AcAu2In2 (I4/mmm) was studied in r2SCAN meta-GGA, where its reflectance at a wavelength of 450 nm equals 56 %, its reflectance at a wavelength of 550 nm equals 53 %, its reflectance at a wavelength of 633 nm equals 60 % and its reflectance at a wavelength of 650 nm equals 59 %.